Simulation summary

Ti2BiAgO6 in R3, rhombohedral, (10-14)-oriented surface by r2SCAN+rVV10 -> surface formation energy 1.19 J m⁻²